DFT results

An O atom (bonded to 2 In and 2 Zn; 3.69 Å from the defect) at an O vacancy holding one H (charge -1; as H on metal; the missing O was bonded to 2 In and 2 Zn; nearest metals Zn at 1.9 Å, In at 2.1 Å, In at 2.3 Å, Zn at 2.7 Å and Zn at 3.2 Å) in amorphous In-Zn oxide (In:Zn = 1:2) was studied in LAK on r2SCAN geometries (remark: such values missed their lab check; a learned potential made the glass; it may ionize in a larger cell; metals trap two of the electrons, and in HSE06 such forms are almost never as stable as charge +1), where its ¹⁷O NMR quadrupolar coupling parameter C_Q equals 1.17 MHz.